* polar orthorhombic HfO2 (space group Pca21), complex formed by substitutional Sc on the Hf site and substitutional C on the O site, charge +3, at a 3-fold site of O, C1 symmetry, local vibrational mode: the 3rd highest of 3: DFT (r2SCAN) (remark: may lie within the host's longitudinal optical band) fraction of the mode's kinetic energy on one O atom 1.31 Å from the defect C atom 0.42, fraction of the mode's kinetic energy on one O atom 1.33 Å from the defect C atom 0.40, mode kinetic energy fraction on the defect C 0.14
* wurtzite GaN (space group P63mc), Al on Ga's site next to interstitial N, charge 0, C1 symmetry, local vibrational mode: the 6th highest of 6, in a phonon gap: DFT (r2SCAN) mode kinetic energy fraction on the defect Al 0.31, mode kinetic energy fraction on the defect N 0.18, mode kinetic energy fraction on N at 1.37 Å from the defect's N 0.12, fraction of the mode's kinetic energy on one N atom 1.90 Å from the defect Al atom 0.04, modal KE fraction (nearby Ga, higher value of 2) 0.04, fraction of the mode's kinetic energy on a nearby Ga atom (smaller contribution of 2 such atoms) 0.02
* 4H-SiC (space group P63mc), complex formed by substitutional Ti on the Si site and substitutional O on the C site, 4H polytype, charge -1, Cs symmetry, local vibrational mode: the only one, in a phonon gap: DFT (r2SCAN) fraction of the mode's kinetic energy on a nearby C atom 0.25, mode kinetic energy fraction on the defect O 0.20, mode KE fraction on one Si at 1.69 Å from defect O (higher of 2 values) 0.08, lower of the kinetic energy distribution (KED) fractions for the 2 silicon atoms 1.69 Å from the defect's oxygen 0.07
* CdTe, complex formed by an interstitial H atom and a Cd monovacancy, charge -1, C3v symmetry, local vibrational mode: the 2nd highest of 2, a bend or wag of H across its bond to Te, 2-fold degenerate: DFT (r2SCAN) mode kinetic energy fraction on the defect H 0.98
* corundum (Al2O3), complex formed by substitutional Ge on the Al site and substitutional C on the O site, charge +1, C1 symmetry, local vibrational mode: the only one: DFT (r2SCAN) (remark: may lie within the host's longitudinal optical band) mode kinetic energy fraction on the defect C 0.83, fraction of the mode's kinetic energy on a Ge atom 1.86 Å from the defect's C atom 0.05, fraction of the mode's kinetic energy on one Al atom 1.97 Å from the defect C atom 0.03, tilt of the defect C atom's oscillation direction away from the c-axis 53 °
* InP, complex formed by substitutional Mg on the In site and substitutional Be on the In site, charge 0, Cs symmetry, local vibrational mode: the 8th highest of 11 found about its light atoms, in a phonon gap: DFT (r2SCAN) (remark: the defect has a further local mode, which wasn't calculated; further local modes may be missing) mode KE fraction on one P at 2.19 Å from defect Be (higher of 2 values) 0.27, lower of the kinetic energy distribution (KED) fractions for the 2 phosphorus atoms 2.19 Å from the defect's beryllium 0.23, mode kinetic energy fraction on the defect Be 0.12, fraction of the mode's kinetic energy on a P atom 2.21 Å from the defect's Be atom 0.04, fraction of the mode's kinetic energy on a P atom 2.24 Å from the defect's Be atom 0.04
* hexagonal GeO2, complex formed by substitutional Si on the Ge site and substitutional Hf on the Ge site, charge 0, C1 symmetry, local vibrational mode: the 9th highest of 9, in a phonon gap: DFT (r2SCAN) fraction of the mode's kinetic energy on a nearby Ge atom (2nd largest contribution among 3 such atoms) 0.05, mode kinetic energy fraction on the 3rd-largest contributor of 3 nearby Ge atoms 0.03